Calculated properties

1. CdAs (Pbca), (010) surface, 11.7 Å film: PBEsol E<sub>vac</sub> − E<sub>CBM</sub> 4.20 eV
2. C (No. 166), atomically thin sheet, number of layers: 3: LAK E<sub>vac</sub> − E<sub>CBM</sub> 4.25 eV; vs experiment: C (graphene, P6/mmm): electron affinity = 4.6 eV (monolayer)
3. ordered Hf<sub>0.5</sub>Zr<sub>0.5</sub>O<sub>2</sub>(001) surface (No. 4), film 10.4 angstroms in thickness: PBEsol E<sub>vac</sub> − E<sub>CBM</sub> 1.51 eV
4. ordered Ga<sub>0.5</sub>Al<sub>0.5</sub>Sb(010) surface (No. 26), film 22.5 angstroms in thickness: PBE E<sub>vac</sub> − E<sub>CBM</sub> 3.79 eV
5. ordered Ge<sub>0.5</sub>Sn<sub>0.5</sub>S<sub>0.5</sub>Se<sub>0.5</sub>(11-20) surface (No. 160), film 8.0 angstroms in thickness: r2SCAN E<sub>vac</sub> − E<sub>CBM</sub> 3.83 eV
6. AlOCl (No. 59), atomically thin sheet, 1L nanosheet: PBE+D3(BJ) E<sub>vac</sub> − E<sub>CBM</sub> 2.02 eV
7. ordered Cd<sub>0.5</sub>Hg<sub>0.5</sub>S<sub>0.5</sub>Se<sub>0.5</sub>(11-20) surface (No. 156), film 4.3 angstroms in thickness: PBE E<sub>vac</sub> − E<sub>CBM</sub> 3.99 eV
8. W<sub>3</sub>Se<sub>4</sub>S<sub>2</sub>, atomically thin sheet: r2SCAN E<sub>vac</sub> − E<sub>CBM</sub> 3.75 eV
9. wurtzite AlAs(10-10) surface, film 17.4 angstroms in thickness: LDA E<sub>vac</sub> − E<sub>CBM</sub> 3.87 eV; vs experiment: AlAs (F-43m): electron affinity = 3.5 eV (approximate value)
10. MgZn4S5, (11-20) film, about 8 Å thick (on the ordered crystal's own axes): HSE06@PBE E<sub>vac</sub> − E<sub>CBM</sub> 3.25 eV
11. ordered Si<sub>0.5</sub>Ge<sub>0.5</sub>(110) surface (No. 44), hydrogen-terminated film, 6.9 Å thick: PBE E<sub>vac</sub> − E<sub>CBM</sub> 3.48 eV
12. TiSn<sub>2</sub>S<sub>6</sub>, atomically thin sheet: SCAN E<sub>vac</sub> − E<sub>CBM</sub> 5.90 eV
13. Na<sub>2</sub>CuInP<sub>2</sub>(001) surface (No. 115), film 21.3 angstroms in thickness: HSE06 E<sub>vac</sub> − E<sub>CBM</sub> 1.79 eV
14. ZnInAlO<sub>4</sub>(11-20) surface (No. 160), film 8.2 angstroms in thickness: HSE03 E<sub>vac</sub> − E<sub>CBM</sub> 3.96 eV
15. GaAl<sub>2</sub>PAs<sub>2</sub>(010) surface (No. 44), film 12.0 angstroms in thickness: PBE E<sub>vac</sub> − E<sub>CBM</sub> 4.12 eV
16. rutile HfO2 (P42/mnm), (001) surface, 9.7 Å film: r2SCAN E<sub>vac</sub> − E<sub>CBM</sub> 1.73 eV; vs experiment: HfO2 (phase not stated): electron affinity = 2.7 eV
17. 4H-Ge(0001) surface, hydrogen-terminated film, 6.7 Å thick: HSEsol E<sub>vac</sub> − E<sub>CBM</sub> 3.53 eV
18. α-PbO, atomically thin sheet, 1L nanosheet: HSE06@PBE E<sub>vac</sub> − E<sub>CBM</sub> 1.82 eV
19. SnO (No. 31), atomically thin sheet, number of layers: 4: LDA E<sub>vac</sub> − E<sub>CBM</sub> 3.73 eV; vs experiment: SnO (P4/nmm): electron affinity = 3.8 eV (printed film about 4 nm thick, UPS)
20. 3R-WS<sub>2</sub>, atomically thin sheet, 1L nanosheet: LDA E<sub>vac</sub> − E<sub>CBM</sub> 3.95 eV
21. NbOI<sub>2</sub> (No. 5), atomically thin sheet, 1L nanosheet: optB86b-vdW E<sub>vac</sub> − E<sub>CBM</sub> 4.50 eV
22. β-Si<sub>3</sub>N<sub>4</sub>(0001) surface, film 7.3 angstroms in thickness: r2SCAN E<sub>vac</sub> − E<sub>CBM</sub> 3.71 eV; vs experiment: Si3N4 (amorphous): electron affinity = 2.1 eV
23. ordered GeS<sub>0.25</sub>Se<sub>0.75</sub>, atomically thin sheet: PBEsol E<sub>vac</sub> − E<sub>CBM</sub> 3.40 eV
24. InAlP2 (P3m1), (11-20) surface, 10.0 Å film: PBEsol E<sub>vac</sub> − E<sub>CBM</sub> 4.06 eV
25. Mg<sub>2</sub>CdO<sub>3</sub>(010) surface (No. 71), film 4.4 angstroms in thickness: PBEsol E<sub>vac</sub> − E<sub>CBM</sub> 3.33 eV
26. InSbSe<sub>2</sub>Te, atomically thin sheet: PBEsol (remark: doubtful) E<sub>vac</sub> − E<sub>CBM</sub> 4.76 eV
27. α-LiAlO<sub>2</sub>(11-20) surface (No. 166), film 7.1 angstroms in thickness: revPBE E<sub>vac</sub> − E<sub>CBM</sub> 2.15 eV
28. SiP, atomically thin sheet: r2SCAN E<sub>vac</sub> − E<sub>CBM</sub> 3.89 eV
29. In<sub>3</sub>PAsSb(100) surface (No. 44), film 11.1 angstroms in thickness: HSE06 E<sub>vac</sub> − E<sub>CBM</sub> 4.00 eV
30. In2Ga2AlP5 (Cm), (010) surface, 4.0 Å film: PBEsol E<sub>vac</sub> − E<sub>CBM</sub> 3.76 eV
31. InS (No. 194), atomically thin sheet, number of layers: 2: PBE+D3(BJ) E<sub>vac</sub> − E<sub>CBM</sub> 4.73 eV
32. Mg2ZnO3 (Immm), (010) surface, 4.3 Å film: PBEsol+D3(BJ) E<sub>vac</sub> − E<sub>CBM</sub> 2.48 eV